DFT results

NiC2N2SeS (Cm, No. 8) by LDA+U (remark: doubtful: it includes the strain energy of another functional's geometry) -> mixing energy relative to NiC2N2S2 and NiC2N2Se2 in the C2/m structure 2.641 meV/atom